Relaxed structures from a DFT study of interstitial O near the interface of Si4O5N2 on Si(001)

They can include metastable forms and reference structures, such as a clean host or a free molecule. Learned potentials proposed many of the starting structures, and made any amorphous part.

A periodic cell (H6N22O55Si154, charge +1, net moment 1 μB), relaxed in r2SCAN:
237
Lattice="11.5491 0 0 0 11.5491 0 -0.5436 -0.5228 28.8671" pbc="T T T"
O 10.89 7.302 0.179
O 3.29 11.334 0.333
O 0.375 11.354 0.305
Si 10.279 11.425 0.487
Si 2.186 3.549 0.627
Si 9.277 3.854 0.589
O 5.138 6.023 0.598
Si 4.935 11.257 0.616
Si 4.561 7.534 0.652
Si 5.199 3.284 0.815
Si 9.44 7.45 1.004
Si 2.257 7.59 1.003
Si 1.827 11.355 1.113
Si 9.538 1.792 1.815
O 5.534 8.075 1.846
Si 5.454 5.236 2.041
Si 1.768 5.523 2.007
Si 9.522 9.586 1.956
Si 5.477 1.461 2.135
Si 1.814 1.835 2.228
Si 9.341 5.527 2.245
Si 5.512 9.665 2.291
Si 1.795 9.419 2.374
Si 7.567 1.724 3.265
Si 11.332 1.865 3.405
Si 7.36 5.615 3.429
Si 11.381 5.561 3.415
Si 7.594 9.665 3.389
Si 3.62 5.556 3.493
Si 11.312 9.469 3.502
Si 3.679 1.729 3.615
Si 3.659 9.573 3.734
Si 7.476 3.655 4.734
Si 7.475 7.625 4.703
Si 7.564 -0.058 4.822
Si 11.338 7.506 4.799
Si 11.344 11.454 4.782
Si 3.675 3.688 4.909
Si 11.358 3.711 4.855
Si 3.675 7.514 4.862
Si 3.622 11.453 5.048
Si 9.388 7.546 6.122
Si 1.647 -0.102 6.25
Si 5.637 -0.111 6.217
Si 9.457 -0.095 6.191
Si 1.725 3.689 6.228
Si 5.62 3.677 6.205
Si 9.395 3.708 6.155
Si 1.714 7.546 6.173
Si 5.614 7.571 6.17
Si 5.621 5.639 7.527
Si 9.403 5.642 7.521
Si 1.694 9.483 7.528
Si 5.594 9.492 7.542
Si 9.428 9.488 7.501
Si 1.706 1.792 7.61
Si 5.604 1.779 7.59
Si 9.436 1.806 7.567
Si 1.726 5.638 7.562
Si 3.661 1.768 8.918
Si 7.516 1.776 8.936
Si 3.681 5.649 8.895
Si 7.509 5.65 8.912
Si 11.335 5.648 8.905
Si 3.632 9.508 8.864
Si 7.517 9.501 8.895
Si 11.339 9.497 8.892
Si 11.345 1.794 8.952
Si 3.669 3.701 10.244
Si 7.496 3.716 10.246
Si 3.647 7.605 10.239
Si 3.646 -0.155 10.275
Si -0.19 -0.149 10.298
Si 7.504 -0.148 10.303
Si -0.191 3.719 10.276
Si -0.187 7.596 10.256
Si 7.51 7.587 10.252
Si 1.757 3.693 11.615
Si 5.584 3.716 11.614
Si 9.409 3.687 11.584
Si 1.735 7.572 11.637
Si 9.438 7.613 11.599
Si 5.571 7.665 11.593
Si 1.748 -0.156 11.673
Si 5.551 -0.15 11.656
Si 9.436 -0.143 11.662
Si 9.47 5.639 12.838
Si 5.514 5.715 12.854
Si 1.735 1.786 13.02
Si 5.56 1.787 12.989
Si 9.396 1.801 12.995
Si 1.743 5.612 12.959
Si 9.423 9.492 13.039
Si 1.796 9.472 13.058
Si 5.61 9.521 13.092
Si 7.503 5.788 14.042
Si -0.231 1.787 14.348
Si -0.222 5.481 14.258
Si 3.669 5.702 14.328
Si 7.469 1.736 14.375
Si 3.67 1.858 14.398
Si -0.177 9.418 14.35
Si 3.71 9.456 14.506
Si 7.549 9.623 14.507
Si 7.317 3.869 15.282
Si -0.254 -0.173 15.636
Si -0.123 7.399 15.557
Si 7.522 7.552 15.596
Si 3.785 -0.076 15.734
Si -0.274 3.638 15.816
Si 3.594 3.827 15.754
Si 3.71 7.496 15.909
Si 7.633 -0.017 16.05
Si 1.719 0.25 16.718
Si 9.059 3.856 16.749
Si 5.615 4.447 16.803
Si 9.482 7.077 16.788
H 1.725 1.708 17.032
Si 5.772 6.804 16.959
Si 1.661 6.91 17.012
Si 1.685 4.372 17.097
Si 5.583 -0.047 17.304
N 9.296 5.418 17.42
Si 9.731 -0.045 17.458
O 8.298 2.746 17.767
O 1.428 10.981 18.106
O 5.348 10.095 18.177
O 6.037 3.936 18.341
O 1.343 7.818 18.348
N 5.652 1.322 18.435
N 9.787 7.615 18.42
O 9.542 10.213 18.427
O 10.277 1.119 18.506
O 6.294 6.958 18.51
Si 6.901 2.583 18.608
O 1.939 3.656 18.564
Si 9.718 5.991 18.962
Si 9.413 8.929 19.415
O 11.146 5.422 19.48
Si 4.442 9.902 19.54
Si 1.858 -0.179 19.621
N 3.576 -0.139 19.625
O 3.441 8.621 19.571
Si 4.548 1.286 19.806
Si 1.843 8.315 19.813
Si 7.156 7.058 19.885
Si 10.889 1.268 20.025
N 1.075 1.41 19.998
Si 1.924 2.98 20.05
N 7.817 8.664 19.986
O 7.412 2.306 20.108
N 8.495 5.911 20.133
N 1.291 9.882 20.394
N 3.496 2.492 20.579
O 7.579 -0.316 20.796
O 10.605 -0.084 20.846
O 1.416 7.003 20.758
O 10.367 8.977 20.782
O 5.437 9.685 20.793
O 10.169 2.444 20.889
Si 0.456 5.641 20.851
H 6.163 6.85 20.939
O 1.308 4.218 20.999
Si 7.038 9.729 21.057
Si 7.066 1.167 21.237
Si -0.139 10.138 21.297
N 5.387 1.138 21.356
Si 9.018 5.619 21.741
N 10.752 5.843 22.049
H 2.93 0.491 22.104
Si 3.901 1.592 22.086
O 8.652 4.119 22.22
Si 9.283 2.635 22.26
O 8.021 1.624 22.457
O 8.089 6.654 22.575
O 7.339 9.244 22.588
O 0.33 10.45 22.824
Si 7.227 7.798 23.316
O 5.633 7.435 23.367
O 10.215 2.401 23.553
O 3.949 2.038 23.654
Si 10.961 6.153 23.734
H 1.257 4.716 23.77
O 10.808 7.741 24.083
H 7.072 4.375 24.336
N 0.859 5.457 24.334
O 3.211 8.096 24.35
Si 0.958 10.925 24.264
O 2.486 -0.06 24.378
O 9.648 5.528 24.477
Si 4.694 7.513 24.684
O 0.078 0.605 24.827
Si 3.565 1.036 24.921
N 7.83 7.741 24.923
Si 10.453 1.692 24.983
N 7.104 4.946 25.17
N 0.865 9.491 25.182
Si 8.38 6.078 25.323
O 4.892 0.259 25.43
O 4.59 6.024 25.364
Si 10.892 8.755 25.355
O 9.776 9.921 25.427
O 9.154 0.93 25.583
Si 2.189 8.509 25.564
N 5.37 8.612 25.825
O 10.864 2.855 26.012
Si 1.344 5.559 25.986
Si 7.051 8.824 26.032
N 7.255 10.546 26.021
O 3.018 1.956 26.135
Si 5.723 5.144 26.158
O 1.805 7.086 26.241
Si 8.879 11.021 26.228
O 2.475 4.481 26.415
Si 5.92 -0.086 26.651
O 10.851 7.924 26.737
O 2.958 9.387 26.672
N 5.092 3.67 26.789
Si 3.398 3.289 27.009
N 0.005 5.277 27.04
N 8.857 6.145 26.955
Si 4.453 9.097 27.176
O 6.478 1.292 27.3
Si -0.417 3.648 27.378
O 6.276 6.03 27.416
Si 10.442 6.52 27.44
O 7.445 8.379 27.553
O 9.212 11.029 27.824
Si 6.083 2.754 27.912
Si 7.608 6.792 27.945
N 5.096 10.536 27.889
O 0.729 2.824 28.162
O 4.375 7.888 28.229
O 7.453 3.436 28.443
O 9.935 3.656 28.438
H 1.189 7.328 28.522
N 3.19 2.981 28.73

A periodic cell (H6N22O55Si154), relaxed in r2SCAN:
237
Lattice="11.5491 0 0 0 11.5491 0 -0.5436 -0.5228 28.8671" pbc="T T T"
O 10.888 7.287 0.149
O 0.386 11.349 0.294
O 3.295 11.323 0.32
Si 10.291 11.411 0.483
Si 2.18 3.551 0.638
Si 9.281 3.839 0.557
O 5.128 6.019 0.585
Si 4.56 7.534 0.64
Si 4.94 11.246 0.606
Si 5.178 3.273 0.809
Si 9.445 7.448 0.985
Si 2.26 7.588 1.002
Si 1.837 11.349 1.111
Si 9.553 1.785 1.797
O 5.539 8.065 1.834
Si 9.545 9.576 1.949
Si 5.455 5.227 2.023
Si 1.784 5.523 2.008
Si 5.479 1.45 2.122
Si 1.829 1.825 2.224
Si 9.366 5.516 2.214
Si 5.527 9.66 2.27
Si 1.811 9.422 2.37
Si 7.577 1.718 3.249
Si 11.344 1.858 3.399
Si 7.378 5.6 3.403
Si 11.393 5.559 3.412
Si 7.61 9.651 3.377
Si 3.639 5.559 3.494
Si 11.33 9.456 3.503
Si 3.693 1.722 3.617
Si 3.684 9.569 3.727
Si 7.492 3.647 4.722
Si 7.493 7.608 4.691
Si 7.578 -0.065 4.807
Si 11.373 3.703 4.846
Si 11.351 7.499 4.799
Si 11.358 11.45 4.774
Si 3.696 3.685 4.902
Si 3.695 7.515 4.859
Si 3.639 11.45 5.042
Si 9.403 7.535 6.123
Si 1.665 -0.111 6.243
Si 9.473 -0.104 6.185
Si 1.743 3.684 6.222
Si 5.641 3.672 6.204
Si 9.411 3.701 6.153
Si 1.734 7.539 6.171
Si 5.637 7.56 6.172
Si 5.656 11.429 6.213
Si 5.651 5.63 7.537
Si 9.419 5.633 7.527
Si 1.71 9.479 7.524
Si 5.62 9.485 7.543
Si 9.445 9.48 7.5
Si 1.726 1.786 7.604
Si 5.628 1.771 7.588
Si 9.454 1.798 7.566
Si 1.746 5.633 7.559
Si 3.682 1.752 8.916
Si 7.536 1.759 8.945
Si 3.7 5.641 8.897
Si 7.535 5.64 8.935
Si 11.36 5.643 8.907
Si 3.65 9.507 8.86
Si 7.541 9.495 8.902
Si 11.36 9.492 8.891
Si 11.371 1.774 8.952
Si 3.689 3.692 10.248
Si 3.666 7.603 10.236
Si -0.162 -0.162 10.311
Si 3.669 -0.164 10.289
Si 7.535 -0.16 10.322
Si -0.179 3.708 10.27
Si 7.537 3.699 10.266
Si -0.173 7.595 10.258
Si 7.543 7.588 10.272
Si 1.772 3.619 11.61
Si 5.602 3.667 11.614
Si 9.451 3.663 11.611
Si 1.755 7.583 11.631
Si 9.473 7.62 11.625
Si 5.586 7.694 11.59
Si 1.776 -0.185 11.695
Si 5.578 -0.164 11.667
Si 9.473 -0.153 11.682
Si 9.493 5.632 12.842
Si 5.589 5.733 12.827
Si 1.682 5.598 12.916
Si 5.58 1.762 13.021
Si 9.466 1.778 13.035
Si 1.754 1.746 13.071
Si 1.827 9.45 13.105
Si 5.638 9.527 13.135
Si 9.471 9.497 13.08
Si 3.666 5.328 14.055
Si 7.547 5.802 14.071
Si -0.227 5.439 14.291
Si -0.181 1.696 14.446
Si 3.691 1.78 14.434
Si 7.515 1.751 14.363
Si -0.133 9.402 14.413
Si 7.588 9.649 14.526
Si 3.742 9.441 14.55
Si 7.343 3.876 15.282
Si -0.075 7.36 15.579
Si 7.565 7.578 15.614
Si -0.164 -0.251 15.807
Si 3.607 3.797 15.794
Si 3.775 -0.108 15.871
Si -0.267 3.592 15.851
Si 7.669 0.036 16.037
Si 3.761 8.081 16.599
Si 9.061 3.852 16.772
Si 5.642 4.504 16.782
Si 9.52 7.074 16.808
Si 1.758 0.171 17.023
H 1.678 1.67 17.003
Si 1.713 6.871 17.046
Si 5.799 6.866 16.98
Si 1.684 4.368 17.103
Si 5.681 0 17.333
N 9.305 5.416 17.42
Si 9.699 -0.067 17.479
O 3.621 9.249 17.729
O 8.278 2.775 17.793
O 6.047 4.018 18.325
O 5.721 10.238 18.289
N 5.624 1.414 18.398
N 9.809 7.599 18.442
O 1.322 7.701 18.405
O 9.489 10.192 18.438
O 10.226 1.103 18.526
O 6.338 6.915 18.521
Si 6.867 2.636 18.626
O 1.99 3.673 18.558
Si 9.716 5.971 18.974
Si 1.845 -0.124 19.349
Si 4.362 9.736 19.274
Si 9.398 8.91 19.436
N 3.567 -0.201 19.492
O 11.132 5.37 19.48
Si 4.524 1.209 19.758
Si 1.797 8.293 19.847
N 1.032 1.437 19.939
Si 7.161 7.021 19.912
Si 10.856 1.298 20.035
Si 1.919 2.97 20.036
O 3.372 8.529 19.992
N 7.825 8.609 20.007
O 7.367 2.323 20.123
N 8.49 5.866 20.134
N 1.147 9.957 20.055
N 3.475 2.431 20.551
O 5.385 9.598 20.613
O 7.546 -0.348 20.746
O 1.275 7.032 20.829
O 10.356 9.008 20.789
O 10.568 -0.022 20.911
O 10.127 2.484 20.883
Si 0.416 5.619 20.863
H 6.151 6.788 20.942
O 1.311 4.214 20.99
Si 6.939 9.705 20.969
Si 7.032 1.124 21.204
Si -0.123 10.187 21.182
N 5.356 1.061 21.319
Si 8.979 5.583 21.751
Si 3.873 1.523 22.042
H 2.905 0.421 22.068
N 10.706 5.775 22.056
Si 9.221 2.625 22.25
O 8.562 4.099 22.243
O 7.989 1.576 22.431
O 7.222 9.237 22.531
O 8.072 6.654 22.565
O 0.508 10.373 22.678
Si 7.185 7.803 23.277
O 5.607 7.377 23.365
O 10.155 2.417 23.547
O 3.93 1.999 23.607
H 1.253 4.721 23.741
Si 10.931 6.126 23.725
O 10.777 7.718 24.061
Si 0.988 10.879 24.162
H 7.032 4.393 24.323
N 0.838 5.44 24.318
O 3.195 8.077 24.335
O 2.498 -0.091 24.377
O 9.621 5.513 24.479
O 0.046 0.548 24.646
Si 4.675 7.497 24.676
Si 3.566 1.025 24.893
Si 10.471 1.66 24.932
N 7.806 7.753 24.889
N 0.852 9.47 25.123
N 7.075 4.954 25.163
Si 8.349 6.091 25.301
Si 10.881 8.739 25.323
O 4.9 0.268 25.416
O 4.56 6.023 25.388
O 9.766 9.905 25.413
Si 2.171 8.492 25.541
O 9.193 0.919 25.601
N 5.351 8.615 25.803
O 10.98 2.786 25.966
Si 1.328 5.543 25.966
Si 7.034 8.829 26.006
N 7.254 10.551 26.009
O 3.016 1.951 26.106
Si 5.704 5.144 26.163
O 1.787 7.07 26.226
Si 8.884 11.007 26.225
O 2.453 4.465 26.406
Si 5.919 -0.082 26.64
O 10.853 7.909 26.708
O 2.934 9.371 26.655
N 5.078 3.666 26.788
N 8.835 6.159 26.932
Si 3.385 3.276 26.997
N -0.02 5.252 27.008
Si 4.434 9.099 27.155
O 6.48 1.293 27.298
Si -0.419 3.612 27.335
O 6.263 6.028 27.421
Si 10.428 6.506 27.409
O 7.424 8.383 27.531
O 9.212 10.995 27.822
Si 6.062 2.748 27.914
Si 7.595 6.801 27.932
N 5.084 10.536 27.868
O 0.694 2.825 28.197
O 4.368 7.894 28.218
O 9.864 3.59 28.308
O 7.407 3.446 28.482
H 1.185 7.315 28.521
N 3.172 2.969 28.717

A periodic cell (H6N22O55Si154), relaxed in HSE06:
237
Lattice="11.5491 0 0 0 11.5491 0 -0.5436 -0.5228 28.8671" pbc="T T T"
O 10.893 7.289 0.177
O 3.285 11.326 0.335
O 0.373 11.356 0.317
Si 10.281 11.421 0.513
Si 2.186 3.558 0.647
Si 9.28 3.839 0.599
O 5.138 6.03 0.615
Si 4.925 11.248 0.628
Si 4.557 7.537 0.679
Si 5.183 3.292 0.831
Si 9.448 7.447 1.008
Si 2.256 7.586 1.035
Si 1.827 11.354 1.125
Si 9.546 1.787 1.83
O 5.531 8.075 1.868
Si 1.774 5.52 2.027
Si 9.534 9.582 1.966
Si 5.467 1.459 2.133
Si 5.449 5.239 2.054
Si 1.823 1.832 2.23
Si 9.346 5.522 2.244
Si 5.511 9.669 2.298
Si 1.797 9.428 2.384
Si 7.564 1.723 3.266
Si 11.341 1.864 3.415
Si 7.364 5.612 3.434
Si 11.382 5.561 3.428
Si 7.598 9.661 3.391
Si 3.623 5.564 3.511
Si 11.319 9.462 3.517
Si 3.681 1.73 3.627
Si 3.665 9.578 3.744
Si 7.477 3.651 4.735
Si 7.477 7.623 4.705
Si 7.565 -0.059 4.82
Si 11.337 7.503 4.807
Si 11.347 11.455 4.783
Si 3.68 3.689 4.913
Si 11.361 3.708 4.859
Si 3.675 7.522 4.869
Si 3.622 -0.09 5.053
Si 9.389 7.543 6.128
Si 5.639 -0.112 6.218
Si 9.461 -0.096 6.19
Si 1.729 3.689 6.233
Si 5.625 3.677 6.21
Si 9.396 3.705 6.157
Si 1.716 7.543 6.181
Si 5.617 7.571 6.174
Si 1.648 -0.104 6.253
Si 5.627 5.639 7.529
Si 9.403 5.639 7.523
Si 1.692 9.484 7.529
Si 5.597 9.493 7.543
Si 9.428 9.487 7.501
Si 1.706 1.791 7.611
Si 5.609 1.776 7.59
Si 9.437 1.803 7.567
Si 1.729 5.638 7.566
Si 3.664 1.766 8.915
Si 7.519 1.774 8.938
Si 3.685 5.648 8.896
Si 7.512 5.648 8.915
Si 11.337 5.646 8.908
Si 3.632 9.508 8.861
Si 7.52 9.501 8.896
Si 11.34 9.497 8.894
Si 11.347 1.793 8.953
Si 3.674 3.698 10.242
Si 7.5 3.714 10.246
Si 3.648 7.606 10.237
Si 3.647 -0.157 10.274
Si -0.191 -0.149 10.3
Si 7.507 -0.15 10.306
Si -0.191 3.717 10.278
Si -0.189 7.597 10.256
Si 7.513 7.588 10.253
Si 1.761 3.691 11.611
Si 5.588 3.713 11.609
Si 9.41 3.687 11.582
Si 1.736 7.571 11.634
Si 9.44 7.613 11.598
Si 5.573 7.665 11.588
Si 1.75 -0.156 11.671
Si 5.552 -0.152 11.653
Si 9.438 -0.142 11.665
Si 9.473 5.639 12.835
Si 5.519 5.713 12.844
Si 1.736 1.787 13.018
Si 5.563 1.785 12.984
Si 9.396 1.804 12.995
Si 1.745 5.609 12.955
Si 9.423 9.491 13.04
Si 1.795 9.47 13.055
Si 5.613 9.519 13.09
Si 7.503 5.788 14.028
Si -0.231 1.791 14.341
Si -0.219 5.481 14.25
Si 3.676 5.698 14.315
Si -0.176 9.417 14.346
Si 7.468 1.737 14.368
Si 3.674 1.859 14.387
Si 3.711 9.451 14.497
Si 7.549 9.624 14.504
Si 7.322 3.873 15.273
Si -0.258 -0.17 15.629
Si -0.122 7.395 15.552
Si 7.526 7.545 15.584
Si 3.787 -0.077 15.72
Si 3.597 3.828 15.742
Si -0.276 3.642 15.81
Si 3.718 7.486 15.893
Si 7.63 -0.013 16.046
Si 1.72 0.263 16.692
Si 9.058 3.861 16.739
Si 5.617 4.447 16.786
Si 9.481 7.071 16.775
Si 5.779 6.799 16.947
H 1.727 1.727 16.982
Si 1.673 6.901 16.991
Si 1.687 4.37 17.078
Si 5.576 -0.039 17.294
Si 9.725 -0.039 17.447
N 9.299 5.418 17.422
O 8.289 2.746 17.751
O 1.435 11.012 18.089
O 5.339 10.11 18.175
O 6.03 3.932 18.324
O 1.373 7.807 18.334
N 5.642 1.328 18.424
N 9.774 7.621 18.407
O 9.534 10.217 18.413
O 10.269 1.114 18.511
O 6.303 6.964 18.499
Si 6.895 2.584 18.59
O 1.936 3.663 18.553
Si 9.714 6.003 18.956
Si 9.41 8.938 19.4
O 11.138 5.441 19.485
Si 4.44 9.917 19.537
Si 1.857 -0.164 19.605
N 3.573 -0.127 19.624
O 3.447 8.634 19.573
Si 4.543 1.298 19.794
Si 1.851 8.32 19.794
Si 7.16 7.071 19.874
Si 10.888 1.266 20.022
N 1.073 1.422 19.99
Si 1.92 2.992 20.036
N 7.817 8.678 19.982
O 7.406 2.301 20.089
N 8.497 5.929 20.134
N 1.293 9.889 20.366
N 3.488 2.499 20.571
O 1.416 7.017 20.749
O 7.573 -0.31 20.819
O 10.621 -0.082 20.849
Si 0.454 5.659 20.846
O 10.373 8.986 20.758
O 5.437 9.698 20.786
O 10.167 2.429 20.901
H 6.164 6.866 20.928
O 1.307 4.234 20.984
Si 7.034 9.733 21.058
Si 7.057 1.178 21.226
N 5.379 1.153 21.341
Si -0.128 10.135 21.28
Si 9.021 5.632 21.739
N 10.754 5.862 22.049
H 2.925 0.493 22.092
Si 3.893 1.596 22.074
O 8.669 4.127 22.206
Si 9.276 2.637 22.261
O 7.998 1.648 22.448
O 8.077 6.652 22.574
O 7.323 9.235 22.584
O 0.354 10.426 22.806
Si 7.214 7.793 23.316
O 5.622 7.431 23.373
O 3.95 2.029 23.643
O 10.185 2.391 23.567
Si 10.954 6.159 23.738
H 1.26 4.737 23.757
O 10.801 7.742 24.1
N 0.846 5.453 24.335
Si 0.961 10.914 24.25
O 2.481 -0.051 24.37
H 7.072 4.367 24.352
O 3.213 8.082 24.358
O 9.635 5.536 24.464
Si 4.696 7.506 24.698
O 0.064 0.585 24.793
Si 3.567 1.036 24.916
N 7.815 7.741 24.921
Si 10.449 1.675 24.988
N 7.105 4.946 25.178
N 0.87 9.484 25.176
Si 8.374 6.085 25.322
O 4.886 0.248 25.427
O 4.602 6.02 25.375
Si 10.897 8.752 25.373
O 9.774 9.906 25.464
O 9.163 0.912 25.605
Si 2.189 8.494 25.568
N 5.364 8.607 25.837
O 10.886 2.826 26.017
Si 1.337 5.546 25.986
Si 7.043 8.823 26.039
N 7.25 10.543 26.035
O 3.034 1.962 26.128
Si 5.731 5.141 26.173
O 1.801 7.071 26.237
Si 8.876 11.01 26.26
O 2.469 4.471 26.404
Si 5.905 -0.093 26.659
O 10.873 7.913 26.746
O 2.955 9.367 26.676
N 5.093 3.674 26.802
N 8.863 6.157 26.947
Si 3.398 3.291 27.017
N -0.003 5.261 27.033
Si 4.447 9.089 27.192
O 6.447 1.29 27.303
Si -0.422 3.632 27.383
O 6.291 6.025 27.425
Si 10.447 6.512 27.443
O 7.444 8.374 27.552
Si 6.068 2.747 27.933
Si 7.619 6.793 27.947
N 5.085 10.53 27.894
O 9.2 11.02 27.852
O 0.717 2.832 28.19
O 4.368 7.889 28.251
O 9.908 3.637 28.41
O 7.44 3.407 28.472
H 1.197 7.301 28.546
N 3.183 2.991 28.73

A periodic cell (H6N22O55Si154, charge -1, net moment 1 μB), relaxed in HSE06:
237
Lattice="11.5491 0 0 0 11.5491 0 -0.5436 -0.5228 28.8671" pbc="T T T"
O 10.889 7.271 0.142
O 0.38 11.348 0.318
O 3.288 11.315 0.336
Si 10.287 11.407 0.509
Si 9.283 3.823 0.564
O 5.127 6.022 0.605
Si 4.93 11.239 0.616
Si 2.179 3.556 0.65
Si 4.559 7.534 0.664
Si 5.161 3.279 0.818
Si 9.452 7.441 0.981
Si 2.261 7.581 1.033
Si 1.832 11.347 1.129
Si 9.557 1.78 1.82
O 5.541 8.068 1.849
Si 5.449 5.228 2.04
Si 1.79 5.517 2.035
Si 9.549 9.566 1.964
Si 5.472 1.451 2.125
Si 1.833 1.826 2.235
Si 9.369 5.511 2.215
Si 5.524 9.659 2.286
Si 1.809 9.42 2.389
Si 7.573 1.715 3.259
Si 11.349 1.856 3.415
Si 7.382 5.593 3.412
Si 11.392 5.554 3.426
Si 7.61 9.646 3.387
Si 3.641 5.558 3.517
Si 11.33 9.451 3.521
Si 3.694 1.72 3.631
Si 3.684 9.567 3.742
Si 7.493 3.642 4.734
Si 7.494 7.603 4.7
Si 7.578 -0.07 4.815
Si 11.352 7.493 4.814
Si 11.36 11.447 4.786
Si 3.699 3.681 4.919
Si 11.374 3.701 4.862
Si 3.696 7.515 4.876
Si 3.64 11.448 5.056
Si 9.403 7.531 6.135
Si 9.472 -0.107 6.19
Si 1.745 3.682 6.237
Si 5.644 3.669 6.22
Si 9.411 3.697 6.165
Si 1.734 7.536 6.186
Si 5.641 7.557 6.184
Si 5.658 11.427 6.224
Si 1.666 -0.112 6.255
Si 9.421 5.63 7.538
Si 1.712 9.477 7.535
Si 9.445 9.48 7.509
Si 1.728 1.782 7.616
Si 5.631 1.766 7.6
Si 9.454 1.789 7.571
Si 1.75 5.631 7.574
Si 5.652 5.628 7.551
Si 5.622 9.483 7.554
Si 3.685 1.756 8.928
Si 3.703 5.64 8.914
Si 7.538 5.637 8.946
Si 11.361 5.639 8.918
Si 3.653 9.503 8.871
Si 7.543 9.496 8.912
Si 11.361 9.492 8.901
Si 7.542 1.76 8.951
Si 11.367 1.776 8.957
Si -0.158 -0.16 10.319
Si 3.671 -0.165 10.294
Si 7.534 -0.158 10.331
Si -0.168 3.7 10.277
Si 3.694 3.688 10.261
Si 7.534 3.693 10.273
Si -0.166 7.595 10.266
Si 3.668 7.603 10.252
Si 7.54 7.588 10.28
Si 1.772 3.649 11.621
Si 5.611 3.696 11.627
Si 9.456 3.668 11.607
Si 1.754 7.572 11.649
Si 9.475 7.621 11.625
Si 5.591 7.682 11.607
Si 1.781 -0.176 11.704
Si 5.576 -0.155 11.677
Si 9.473 -0.147 11.686
Si 9.499 5.634 12.844
Si 5.555 5.72 12.843
Si 1.735 5.589 12.934
Si 5.578 1.778 13.018
Si 9.471 1.788 13.035
Si 1.77 1.762 13.067
Si 1.832 9.453 13.104
Si 5.633 9.527 13.133
Si 9.471 9.5 13.078
Si 7.535 5.812 14.039
Si 3.674 5.606 14.232
Si -0.203 5.457 14.267
Si -0.169 1.716 14.435
Si 3.699 1.821 14.448
Si 7.515 1.766 14.354
Si -0.132 9.41 14.408
Si 7.585 9.652 14.521
Si 3.742 9.457 14.56
Si 7.337 3.895 15.273
Si -0.069 7.367 15.572
Si 7.562 7.571 15.595
Si -0.161 -0.234 15.793
Si 3.779 -0.085 15.841
Si -0.256 3.618 15.834
Si 3.615 3.831 15.755
Si 7.666 0.047 16.024
Si 3.766 8.079 16.569
Si 9.065 3.862 16.749
Si 5.626 4.502 16.779
Si 9.519 7.072 16.788
Si 1.766 0.188 16.999
H 1.68 1.688 16.982
Si 1.732 6.876 17.019
Si 5.792 6.857 16.956
Si 1.711 4.375 17.077
Si 5.669 0.018 17.315
N 9.312 5.42 17.413
Si 9.699 -0.057 17.462
O 3.648 9.237 17.721
O 8.279 2.778 17.768
O 6.056 4.021 18.32
O 5.721 10.271 18.284
N 5.62 1.43 18.383
N 9.798 7.606 18.424
O 1.342 7.685 18.395
O 9.494 10.197 18.418
O 10.222 1.1 18.527
O 1.978 3.687 18.549
O 6.355 6.928 18.495
Si 6.871 2.641 18.603
Si 9.714 5.984 18.96
Si 4.363 9.746 19.246
Si 1.849 -0.114 19.322
Si 9.401 8.92 19.414
N 3.568 -0.189 19.476
O 11.122 5.387 19.485
Si 4.522 1.221 19.736
Si 1.807 8.296 19.824
N 1.034 1.444 19.923
Si 7.167 7.037 19.885
Si 10.863 1.294 20.026
Si 1.914 2.982 20.016
O 3.373 8.548 19.989
N 7.833 8.623 19.998
N 1.154 9.963 20.03
O 7.379 2.311 20.097
N 8.494 5.885 20.129
N 3.467 2.436 20.539
O 5.386 9.6 20.591
O 7.541 -0.347 20.767
O 1.278 7.044 20.82
O 10.366 9.017 20.762
O 10.587 -0.021 20.91
O 10.136 2.468 20.894
Si 0.419 5.634 20.852
H 6.158 6.809 20.922
O 1.309 4.227 20.979
Si 6.933 9.705 20.956
Si 7.028 1.132 21.186
Si -0.108 10.185 21.159
N 5.353 1.08 21.296
Si 8.982 5.593 21.738
Si 3.869 1.525 22.02
H 2.908 0.417 22.055
N 10.708 5.794 22.053
Si 9.218 2.622 22.244
O 8.583 4.104 22.227
O 7.971 1.595 22.419
O 7.203 9.222 22.519
O 8.061 6.641 22.571
O 0.519 10.357 22.663
Si 7.17 7.794 23.265
O 5.595 7.368 23.369
O 3.934 1.988 23.593
O 10.124 2.403 23.562
H 1.284 4.774 23.71
Si 10.923 6.131 23.721
O 10.766 7.717 24.076
Si 0.985 10.869 24.145
H 7.031 4.392 24.33
N 0.824 5.437 24.318
O 3.194 8.061 24.345
O 2.485 -0.082 24.37
O 9.614 5.517 24.473
O 0.028 0.525 24.625
Si 4.675 7.489 24.684
Si 3.566 1.023 24.88
Si 10.463 1.64 24.934
N 7.787 7.752 24.881
N 0.854 9.463 25.116
N 7.077 4.953 25.168
Si 8.344 6.099 25.291
Si 10.883 8.733 25.335
O 4.888 0.253 25.414
O 4.57 6.018 25.399
Si 2.166 8.477 25.544
O 9.761 9.886 25.453
O 9.197 0.898 25.622
N 5.343 8.61 25.812
O 10.989 2.752 25.975
Si 1.318 5.531 25.961
Si 7.025 8.825 26.006
N 7.246 10.546 26.025
O 3.032 1.956 26.095
Si 5.713 5.141 26.173
O 1.783 7.055 26.225
Si 8.878 10.994 26.253
O 2.447 4.456 26.398
Si 5.901 -0.092 26.644
O 10.874 7.897 26.715
O 2.926 9.349 26.662
N 5.079 3.668 26.798
N 8.839 6.171 26.919
Si 3.385 3.277 26.996
N -0.031 5.235 26.998
Si 4.426 9.088 27.167
O 6.446 1.286 27.301
Si -0.428 3.596 27.336
O 6.276 6.017 27.431
Si 10.43 6.497 27.404
O 7.418 8.376 27.526
Si 6.047 2.74 27.927
Si 7.605 6.8 27.927
N 5.069 10.528 27.874
O 9.2 10.989 27.85
O 0.677 2.834 28.223
O 4.359 7.893 28.238
O 9.842 3.572 28.29
O 7.396 3.411 28.509
H 1.191 7.287 28.547
N 3.163 2.974 28.713
